Simulation summary

Q: What does r²SCAN give for the (11$\bar{2}$0) surface of Ti$_2$InN [R3m, rhombohedral] (4.6 Å film)?
A: The N(E) within ~0.2 eV of E$_F$ is 0.448 states/eV per atom.